First-principles data

[LAK + Boltzmann transport with a constant mean free path] LaAu₂ (P6/mmm, no. 191), r2SCAN structure (remark: the same calculation in r2SCAN missed its lab check; the lattice has imaginary phonons at 295 K in one or more functionals): apparent carrier density from the size of the mean Hall coefficient at 295 K = 8.28 ×10²² cm⁻³, Hall mobility at 295 K per nm of mean free path = 0.626 cm²/(V s)
[HSE06-D3(BJ)//r2SCAN+rVV10] bare wurtzite ZnO(10-10), reaction Zn* + CH3SH(g) → Zn(SCH3)* + H* (on O) at a top Zn atom (originally bonded to 3 O), 1.34 nm² cell (remark: not checked against measurements): reaction energy of the ligand's uptake = -2.09 eV
[scalar-relativistic CCSD(T)] isolated neutral Be–Cr atom pair, lowest electronic state found, spin-unrestricted (remark: unlike r2SCAN's): net number of unpaired spins (0.45 Å apart) = 2, net number of unpaired spins (0.5 Å apart) = 2, net number of unpaired spins (0.6 Å apart) = 2, net number of unpaired spins (0.7 Å apart) = 2, net number of unpaired spins (0.8 Å apart) = 2, net number of unpaired spins (0.9 Å apart) = 2
[HISS] 4H-silicon carbide, Ta interstitial, net spin 0 μB at charge +3 and 1 μB at charge +2 (remark: such values missed their lab check): relaxation energy (charge +3, from the geometry of charge +2) = 0.47 eV, Huang Rhys factor (charge +3, from the geometry of charge +2) = 14, effective phonon energy (charge +3, along the +3/+2 configuration coordinate) = 29 meV, relaxation energy (charge +2, from the geometry of charge +3) = 0.50 eV, Huang Rhys factor (charge +2, from the geometry of charge +3) = 15, effective phonon energy (charge +2, along the +3/+2 configuration coordinate) = 29 meV
[HSE] Si2N2O (Cmc21), Al on Si's site, charge 0, spin 1/2, about C1 symmetry, nucleus: Si with 1 O at 1.61 Å and 3 N at 1.71 to 1.76 Å, 1.76 Å from the atom with the most spin, mean of 2 alike (remark: the isotropic part lacks core polarization): principal ²⁹Si hyperfine value (smallest in size) = 25.6 MHz, principal ²⁹Si hyperfine value (middle in size) = 25.9 MHz, principal ²⁹Si hyperfine value (largest in size) = 26.3 MHz
[a collision-limit estimate on ωB97M(2)//PBE0-D3(BJ)] gas-phase reaction InMe2(CH2SiMe3) → InMe2 + CH2SiMe3 (remark: not checked against measurements): log10 of an upper bound on the high-pressure rate constant in s⁻¹ (200 °C) = -10.9, log10 of an upper bound on the high-pressure rate constant in s⁻¹ (300 °C) = -5.5, log10 of an upper bound on the high-pressure rate constant in s⁻¹ (400 °C) = -1.7
[r²SCAN] copper dialuminide (CuAl₂) (I4/mcm, no. 140), fluorine trapped by the aluminum vacancy (remark: not checked against measurements): log10 of the vacancies per host atom needed to trap half of the F (100 °C) = -10.3, log10 of the vacancies per host atom needed to trap half of the F (400 °C) = -6.1, log10 of the vacancies per host atom needed to trap half of the F (800 °C) = -4.1
[HSE] silicon (Si), substitutional Sn impurity adjacent to a H interstitial, net spin 1 μB at charge 0 and 0 μB at charge -1 (remark: one charge is never the lowest (negative U); such values missed their lab check): relaxation energy (charge 0, from the geometry of charge -1) = 0.10 eV, Huang Rhys factor (charge 0, from the geometry of charge -1) = 5.7, effective phonon energy (charge 0, along the 0/-1 configuration coordinate) = 18 meV, relaxation energy (charge -1, from the geometry of charge 0) = 0.12 eV, Huang Rhys factor (charge -1, from the geometry of charge 0) = 6.0, effective phonon energy (charge -1, along the 0/-1 configuration coordinate) = 19 meV
[transition-state theory on r2SCAN+rVV10] bare Ru(0001), reaction RuO4 → RuO3* + O* at a full inhibitor layer of butylphosphonic acid (bound by BuPO3H2 → PC4H10O3* + ½ H2; 5.7 per nm²), less one molecule per cell,, 1.57 nm² cell, gas at 10 Pa (remark: not checked against measurements; from a constrained structure, not a true saddle; other bonds change too; the adsorbed precursor is ionized, so this holds only at about one per cell; the rate leaves out the wait in a deeper state, so may be far too fast; the reference layer relaxed to a lower form; the top may be a constrained point on the way into the layer; with estimated vibrations): log10 of the prefactor of the reaction from the adsorbed state in s⁻¹ (250 °C) = 11.7, log10 of the rate constant of the reaction from the adsorbed state in s⁻¹ (250 °C) = 11.9
[RPBE//rev-vdW-DF2] CHC adsorbate layer on the mixed Mo–N termination of β-Mo₂N(001), 1.08 nm² cell (remark: not checked against measurements): mean formation energy per adsorbate (0.9 per nm², against CH4(g) and H2(g)) = 2.85 eV, mean formation energy per adsorbate (1.9 per nm², against CH4(g) and H2(g)) = 2.90 eV, mean formation energy per adsorbate (3.7 per nm², against CH4(g) and H2(g)) = 2.92 eV, mean formation energy per adsorbate (5.6 per nm², against CH4(g) and H2(g)) = 3.00 eV, mean formation energy per adsorbate (6.5 per nm², against CH4(g) and H2(g)) = 3.28 eV, mean formation energy per adsorbate (7.4 per nm², against CH4(g) and H2(g)) = 3.49 eV
[r2SCAN with a full core hole] amorphous InGaZnO4 (cooled at 3 K/ps), O atom (of a hydroxyl; neighbours Ga at 1.87 Å (which has 4 O), Zn at 2.00 Å (4 O); H at 0.989 Å; 0.99 Å from the defect) at interstitial H (charge +1; as a hydroxyl; nearest metals Ga at 2.3 Å, Zn at 2.4 Å, Zn at 2.5 Å, Ga at 2.6 Å and Zn at 3.2 Å), 1 eV broadening, energy scale calibrated to ZnO's measured peak (remark: such values missed their lab check; a learned potential made the glass): onset of the O K-edge absorption (where the cross-section reaches 0.25 Mb) = 533.89 eV, centroid of the O K-edge absorption (over 528 to 548 eV) = 539.51 eV, peak energy of the O K-edge absorption (1st of 3 peaks) = 536.0 eV, peak energy of the O K-edge absorption (2nd of 3 peaks) = 538.9 eV, peak energy of the O K-edge absorption (3rd of 3 peaks) = 546.5 eV
[PBEsol (partly with r2SCAN force constants) + T-matrix and Boltzmann transport] indium phosphide (InP), substitutional Cl impurity at the P site, charge +2, no free-carrier scattering (remark: the same calculation in r2SCAN missed its lab check on dopants that give free carriers; the defect's scattering is probably a little low): lattice thermal conductivity at 300 K (1e17 defects/cm³) = 50.8 W/(m K), lattice thermal conductivity at 300 K (1e18 defects/cm³) = 48.0 W/(m K), lattice thermal conductivity at 300 K (1e19 defects/cm³) = 35.8 W/(m K), lattice thermal conductivity at 300 K (1e20 defects/cm³) = 18.5 W/(m K), lattice thermal conductivity at 300 K (1e21 defects/cm³) = 8.07 W/(m K)
[HSE] complex of one indium vacancy and 2 hydrogen atoms near the a-HfO₂/a-In₃GaZn₂O₈ interface, 3.2 Å into the amorphous In3GaZn2O8 from interface 1 (remark: one site in one model; includes a wider rearrangement of the stack; not checked against measurements): binding energy (positive if bound) relative to 2 free H atoms (charge 0 before and after) = 8.31 eV
[HSE06 ΔSCF] Si₂N₂O/Si(001), Si atom (bonded to 1 N at 1.76 Å and 3 Si at 2.30 to 2.35 Å; 1.1 Å into the Si from the interface) in a stack (remark: atoms' shifts narrowly missed their lab check; one small model of the interface; the frozen core made Si's shifts 12% too large in test molecules): core-level Si 2p binding-energy shift (relative to the mean line inside the Si) = 0.38 eV
[r2SCAN+rVV10] rock salt Ga₀.₇₅Sc₀.₂₅N whose anion sites are 6.25% O and whose cation sites are 2.08% vacant, the vacancies compensating the O, stress-free, one quasi-random Ga35Sc12N45O3 cell (remark: the same calculation in HSE06 missed its lab check): calculated band gap (counting any defect levels) = 2.65 eV
[a collision-limit estimate on ωB97M-V//PBE0-D3(BJ)] the gas-phase reaction CrO2(OEt)2 → CrO2(OEt) + OEt (remark: not checked against measurements; unsure, as CCSD(T) disagrees): log10 of an upper bound on the high-pressure rate constant in s⁻¹ (200 °C) = -8.9, log10 of an upper bound on the high-pressure rate constant in s⁻¹ (300 °C) = -3.7, log10 of an upper bound on the high-pressure rate constant in s⁻¹ (400 °C) = 0.0
[HSE] indium arsenide (InAs), substitutional Mg impurity at the In site: distance from the Mg atom to its nearest neighbour, As (charge -1) = 2.58 Å, displacement of the Mg atom from the lattice site (charge -1) = 0.05 Å
[r2SCAN + Landauer transport] Mn at the Σ11 (113)[1-10] symmetric tilt grain boundary in fcc Rh, substituting for Rh, 1.19 solute atoms per nm² (remark: this method missed its lab check on pure metals' clean boundaries; what a magnetic solute adds depends strongly on the functional; may not be converged): specific resistance of one spin channel alone (spin up) = 0.445 fΩ m², specific resistance of one spin channel alone (spin down) = 0.479 fΩ m²
[r2SCAN+rVV10] amorphous Si₃N₄ surface with 4.3 NH₂ nm⁻² and 4.3 NH nm⁻², reaction [C4H10O3Si]H* + MoO2Cl2 → [C4H10O3Si]MoO2Cl* + HCl at a full inhibitor layer of butyltrihydroxysilane (bound by Si(nBu)(OH)3 + NH2* → SiC4H11O3* + NH3; 3.4 per nm²), 1.16 nm² cell (remark: an unconfirmed saddle; one patch of a glass that a learned potential made; the slab has a lower form): reacting H-Cl distance at the transition state = 1.40 Å, reacting Mo-O distance at the transition state = 1.97 Å, reacting O-H distance at the transition state = 1.42 Å, reacting Mo-Cl distance at the transition state = 2.87 Å
[r²SCAN] amorphous oxide of Ga and Zn in the atomic ratio 2:1, O atom (bonded to 3 Ga; 2.58 Å from the defect) at an O vacancy holding two H (charge +2; as one H on metal and a hydroxyl; the missing O was bonded to 3 Ga; nearest metals Ga at 1.6 Å, Ga at 2.0 Å, Ga at 2.7 Å, Ga at 3.4 Å and Ga at 3.4 Å) (remark: not checked against measurements; a learned potential made the glass; includes a lasting rearrangement of the glass; without the cell's charged background, about 0.2 eV higher per unit of positive charge; with the core hole its sign may differ): initial-state O 1s binding-energy shift (relative to its element's mean in the defect-free film) = 0.18 eV, initial-state O 1s binding-energy shift (relative to the same atom without the defect) = 0.06 eV
[B3LYP-D4/C-PCM with no outer waters] aqueous-phase [Ga(C₃H₄N₂)₂(H₂O)₄]3+, octahedral, singlet, ligand bound by 2 ring N, protonated at ring N ×2; ligand, in any protonation state: imidazole: bond length from Ga to the ligand's ring N = 1.995 Å, shortest bond length from Ga to water = 2.047 Å, longest bond length from Ga to water = 2.053 Å
[ωB97M(2) with measured sublimation enthalpies and rev-vdW-DF2's formation energy of the solid] reaction 2 Co(CO)3(NO)(g) + 9 AlH(CH3)2(g) → Co2Al9(s) + 2 HCN(g) + 8 CO(g) + 19/2 H2(g) + 14 CH3(g) (remark: the same calculation in ωB97M-V missed its lab check): reaction enthalpy at 298 K = 25.47 eV
[HSE06-D3(BJ)//r2SCAN+rVV10] (100)-oriented Si₀.₅Ge₀.₅ with a 2×1 surface whose dimer atoms each carry one H, etch step (*Ge)2(*GeH)Si(OH) + H2O(g) + H2O(g) → (*Ge)(*GeH)Si(OH)2 + *GeH + H2O(g) (H2O breaking the Si-Ge back bond, with a second H2O as the proton's relay), at the Si that starts bonded to O at 1.66, Ge at 2.39, Ge at 2.39 and Ge at 2.46 Å, whose 2.39 Å bond breaks, 1.22 nm² cell (remark: its k-points omit Γ, so the gap may be too wide; one random arrangement of the alloy): calculated gap of the thin slab with its surface states (before the step) = 2.03 eV, highest occupied level of the slab (before the step, relative to vacuum) = -5.14 eV, lowest unoccupied level of the slab (before the step, relative to vacuum) = -3.10 eV, calculated gap of the thin slab with its surface states (at the transition state) = 1.85 eV, calculated gap of the thin slab with its surface states (after the step, with any gaseous product gone) = 2.13 eV, highest occupied level of the slab (after the step, with any gaseous product gone, relative to vacuum) = -5.17 eV
[r2SCAN+rVV10] AlN(10-10), with one F on each top Al and one H on each top N, after adsorbing 1.1 HF per nm², removal of one surface atom as NH3(g), 0.93 nm² cell (remark: not checked against measurements; an upper bound): removal energy (at the easiest site found, with any ligands taken from the surface) = 2.46 eV